First-principles data

r2SCAN+rVV10 run on W at the coincidence interface of Rh(111) with two sheets of graphene, energetically preferred site, 0.81 nm² of interface per solute atom, supercell of 13:16 surface unit cells, rotated 13.9°, graphene strain -1.6% and -1.6% (remark: an idealized interface, with no sites tried inside the graphene) finished: distance from the W solute to the nearest Rh atom = 2.59 Å, Bader charge of the W solute = 1.25 e, m_Hirshfeld of the W solute = 0.00 μB, Voronoi atomic volume of segregated W = 13.2 Å³